First-principles data

| formula | symmetry | case | theory | result | measured |
|---|---|---|---|---|---|
| Th$_{2}$C | R$\bar{3}$m, no. 166 | - | r2SCAN+D4 | density ρ 10.67 g cm⁻³; density of states at the Fermi energy 0.75 per eV per atom | - |
| Cd$_{7}$Zn$_{8}$SnTe$_{12}$Se$_{4}$ | P1, no. 1 | start: r²SCAN | GW (G₀W₀@r2SCAN) | calculated E$_{g}$ 1.2 eV | - |
| chalcopyrite CuInSe$_{2}$ | - | - | r²SCAN | density ρ 5.69 g cm⁻³; energy above the convex hull of competing phases -36 meV atom⁻¹; crystal binding energy relative to isolated atoms 3.40 eV per atom; density of states at the Fermi energy 0.00 per eV per atom | density 5.77 g/cm³ (chalcopyrite), cohesive energy 3.239 eV per atom (mass spectrometry) |
| TaMn$_{2}$B$_{4}$ | Immm, no. 71 | - | r²SCAN | ΔE for the lowest-energy site swap of two unlike atoms 1.84 eV | - |
| Pt$_{5}$Be$_{4}$Cd | P4/mmm, no. 123 | - | r²SCAN | bulk modulus 208 GPa | - |
| LaPtSi$_{2}$ | Cmcm, no. 63 | (110) facet | r²SCAN | specific surface energy 1.3 J/m2 | - |
| Hf$_{32}$F | Pm$\bar{3}$m, no. 221 | without spin polarization | r²SCAN | ΔH$_{f}$ 0.0 eV per atom | - |
| Ag$_{18}$RuN$_{6}$Se$_{5}$O$_{18}$ | P3, no. 143 | - | HSE | calculated E$_{g}$ 1.7 eV | - |